First-principles data

crystal  space group  system  functional  remark  volume [Å³ per atom]
ordered Cs0.4Na0.2Li0.4Br  P1, triclinic  +1.5% uniaxial deformation along [100]  GGA-PBEsol  doubtful: the cell's symmetry or starting geometry may have kept it from a lower structure  32.7